Calculated properties

LiZnP [F-43m], start: r²SCAN
functional: G0W0 from r2SCAN
minimum over k of E_c(k) − E_v(k) in r2SCAN-based G0W0: 2.56 eV
lowest direct bandgap relative to the fundamental bandgap (one-shot GW from r2SCAN): 0.46 eV

Sr2AlNbO6 (strontium aluminum niobate) [Fm-3m], start: r²SCAN
functional: G0W0 from r2SCAN
minimum over k of E_c(k) − E_v(k) in r2SCAN-based G0W0: 5.21 eV
lowest direct bandgap relative to the fundamental bandgap (one-shot GW from r2SCAN): 0.00 eV

Pb2Be2AsP3 [C2], start: r²SCAN
functional: G0W0 from r2SCAN
minimum over k of E_c(k) − E_v(k) in r2SCAN-based G0W0: 0.79 eV
lowest direct bandgap relative to the fundamental bandgap (one-shot GW from r2SCAN): 0.17 eV

rock-salt barium oxide, start: r²SCAN
functional: G0W0 from r2SCAN
minimum over k of E_c(k) − E_v(k) in r2SCAN-based G0W0: 3.85 eV
lowest direct bandgap relative to the fundamental bandgap (one-shot GW from r2SCAN): 0.00 eV
expt.: smallest direct gap = 3.98 eV (NaCl type, single crystal, 2 K, direct gap at X point)

NdSc3Zr4O14 [R-3m]
functional: G0W0 from r2SCAN
remark: 4f levels left out
minimum over k of E_c(k) − E_v(k) in r2SCAN-based G0W0: 4.23 eV
lowest direct bandgap relative to the fundamental bandgap (one-shot GW from r2SCAN): 0.03 eV

LiNbO3-type zinc metastannate, start: r²SCAN
functional: G0W0 from r2SCAN
minimum over k of E_c(k) − E_v(k) in r2SCAN-based G0W0: 3.64 eV
lowest direct bandgap relative to the fundamental bandgap (one-shot GW from r2SCAN): 0.00 eV
expt.: band gap = 3.4 eV

CaSb2Te4 [R-3m], start: r²SCAN
functional: G0W0 from r2SCAN
minimum over k of E_c(k) − E_v(k) in r2SCAN-based G0W0: 0.96 eV
lowest direct bandgap relative to the fundamental bandgap (one-shot GW from r2SCAN): 0.00 eV

TlGe3SbTe5 [R3m], start: r²SCAN
functional: G0W0 from r2SCAN
minimum over k of E_c(k) − E_v(k) in r2SCAN-based G0W0: 0.79 eV
lowest direct bandgap relative to the fundamental bandgap (one-shot GW from r2SCAN): 0.12 eV

Cs3BP2 [C2/c], start: r²SCAN
functional: G0W0 from r2SCAN
minimum over k of E_c(k) − E_v(k) in r2SCAN-based G0W0: 3.13 eV
lowest direct bandgap relative to the fundamental bandgap (one-shot GW from r2SCAN): 0.10 eV

SmOF (samarium oxyfluoride) [R-3m], start: r²SCAN
functional: G0W0 from r2SCAN
remark: 4f levels left out
minimum over k of E_c(k) − E_v(k) in r2SCAN-based G0W0: 7.20 eV
lowest direct bandgap relative to the fundamental bandgap (one-shot GW from r2SCAN): 0.00 eV

GaZnAgTe3 [Cm], start: r²SCAN
functional: G0W0 from r2SCAN
minimum over k of E_c(k) − E_v(k) in r2SCAN-based G0W0: 1.11 eV
lowest direct bandgap relative to the fundamental bandgap (one-shot GW from r2SCAN): 0.00 eV

GeSe2 (germanium diselenide) [Fdd2], start: r²SCAN
functional: G0W0 from r2SCAN
minimum over k of E_c(k) − E_v(k) in r2SCAN-based G0W0: 2.96 eV
lowest direct bandgap relative to the fundamental bandgap (one-shot GW from r2SCAN): 0.04 eV
expt.: GeSe2 (P21/c): band gap = 2.5 eV (crystalline)